DFT results

Sn2SSe3, sheet by r2SCAN (remark: doubtful) → conduction band minimum below the vacuum level 5.20 eV